Calculated properties

When the (1 1 0) facet of rutile-type silicon(IV) oxide (14.8 Å film) is calculated with LDA, the electron affinity (EA) is 4.46 eV. Experimentally, SiO2 (amorphous) has an electron affinity of 0.9 eV (298 K).